Computed values

KNiCl3 (potassium nickel trichloride) in No. 185, (11-20) surface plane, KCl termination above 2 Cl | r²SCAN+U | surface relaxation Δz of the outer Cl atoms (relative to the slab center, outward positive): 0.01 Å | surface relaxation Δz of the outer K atoms (relative to the slab center, outward positive): -0.39 Å
kesterite-type copper magnesium tin selenide, (001) surface plane, Cu (out of CuSn) termination above 2 Se, from the bulk band edges | DFT-HSE06 | electron affinity (EA): 5.65 eV